Compound, Space group, Method, Hole effective mass (harmonic mean over directions) [m_e]
CsPb2Cl5, I4/mcm, PBEsol+D3, 1.652